Calculated properties

Compound & Space group & Method & Density [g/cm³] & Energy above competing phases [meV/atom] & Cohesive energy [eV/atom] & States at Fermi level [per eV per atom] \\
\hline
Ba3SrCu2Se4 & P1 & DFT-r2SCAN & 5.18 & 63 & 4.43 & 0.06 \\